* ruthenium (space group P6<sub>3</sub>/mmc), substitutional P solute on the Ru site at the (0001) deformation fault (I2): PBEsol on r2SCAN geometries (remark: not checked against measurements) ΔE<sub>seg</sub> (site adjacent to the fault plane, nearest position, negative = segregation favored) -0.389 eV